tetragonal BaLa2Mn4As4O2 (#139) by r2SCAN meta-GGA → net magnetization 0.00 μB/atom